DFT results

When Mg2N8Si5 [Cc, #9] is calculated with r2SCAN shifted to the HSE06 gap, the direct absorption onset at α = 1 μm⁻¹ is 5.60 eV, the calculated absorption edge offset above E_g is 0.92 eV, the direct absorption onset at α = 10 μm⁻¹ is 6.39 eV, the absorption coefficient at 589 nm from direct transitions is 0.00 per μm and the ideal solar conversion efficiency of a 0.5 micron thick PV cell without phonon-assisted absorption is 0.0 %. When Al2MgO4 [R3m, #160] is calculated with DFT (r2SCAN), the Al–O nearest-neighbor distance is 1.81 Å and the Mg–O nearest-neighbor distance is 1.90 Å. When Ba2Ag2CoO2Se2 [I4/mmm] is calculated with DFT (r2SCAN), the mean atoms-in-molecules (AIM) basin volume for Ag is 19.3 Å3, the mean atoms-in-molecules (AIM) basin volume for Ba is 23.4 Å3, the mean atoms-in-molecules (AIM) basin volume for Co is 11.8 Å3, the mean atoms-in-molecules (AIM) basin volume for O is 13.5 Å3 and the mean atoms-in-molecules (AIM) basin volume for Se is 27.5 Å3. We ran hybrid DFT (HSE06) on RbCu3F6 [C2] and found that its calculated bandgap E_g for a single spin orientation is 4.88 eV. When Ge2ScTa2Y [P4mm, #99] is calculated with DFT (r2SCAN), the imaginary dielectric function ε_2 (interband only) at 0.5 eV is 26, the imaginary dielectric function ε_2 (interband only) at 0.75 eV is 22, the imaginary dielectric function ε_2 (interband only) at 1 eV is 17, the imaginary dielectric function ε_2 (interband only) at 1.25 eV is 18, the imaginary dielectric function ε_2 (interband only) at 1.5 eV is 19 and the imaginary dielectric function ε_2 (interband only) at 2 eV is 19. When AuMnZn2 [I4/mmm, #139] is calculated with DFT (r2SCAN), the reflectivity at 450 nm is 44 %, the reflectivity at 550 nm is 51 %, the reflectivity at 633 nm is 58 % and the reflectivity at 650 nm is 59 %. When C5H6CdCl3N3O2 [C2/c, #15] is calculated with r2SCAN+rVV10, the N–H nearest-neighbor distance is 1.02 Å, the C–H nearest-neighbor distance is 1.08 Å, the O–N nearest-neighbor distance is 1.23 Å, the C–N nearest-neighbor distance is 1.32 Å, the nearest-neighbour spacing d(C–C) is 1.37 Å and the H–Cl nearest-neighbor distance is 2.17 Å. We ran DFT (r2SCAN) on CoSi2Y [Cmcm, #63] and found that its reflectivity at 450 nm is 40 %, its reflectivity at 550 nm is 39 %, its reflectivity at 633 nm is 42 % and its reflectivity at 650 nm is 44 %. When Co2Y2Zn [C2/c, #15] is calculated with DFT (r2SCAN), the bulk modulus is 72 GPa. We ran r2SCAN+rVV10 on Cr3Te4 [C2/m, #12] and found that its Drude plasma frequency is 2.09 eV, its root-mean-square Fermi velocity is 3.57 ×10⁵ m/s, its ρ·λ is 45.5 ×10⁻¹⁶ Ω m², its lowest plasma frequency ω_p is 1.76 eV, its Drude plasma energy (maximum over directions) is 2.31 eV and its figure of merit ρλ along the optimal transport axis is 39.9 ×10⁻¹⁶ Ω m². We ran r2SCAN+rVV10 on PrDyYb2S6 [P21/m] and found that its sizes of spin moments without the 4f moments of Pr and Dy (with spin-orbit coupling, Yb) is 0.63 μB. When PSc6Sn2 [P-62m, #189] is calculated with DFT (r2SCAN), the volume per atom is 22 Å^3/atom. We ran DFT (r2SCAN) on Ca4Pt3Au [Pmm2] and found that its imaginary dielectric function ε_2 (interband only) at 3 eV is 11 and its imaginary dielectric function ε_2 (interband only) at 5 eV is 5.3. When Cl3FrTi [C2/m, #12] is calculated with r2SCAN+U+rVV10, the spacing between the uppermost valence band and the next one of like spin is 0.00 eV. We ran DFT (r2SCAN) on BHf3N3Zr [Pm-3m, #221] (remark: metallic, and in good metals electrons carry most of the heat) and found that its B/G is 1.41, its speed of sound (longitudinal) is 6.45 km s⁻¹, its S-wave velocity V_S is 3.90 km s⁻¹, its mean acoustic wave velocity is 4.31 km s⁻¹, its Debye characteristic temperature is 557 K and its minimum lattice thermal conductivity κ_min is 1.5 W/mK. We ran hybrid DFT (HSE06) on Zr2I3Br3 [P-62m] and found that its calculated VBM–CBM gap is 0.8 eV.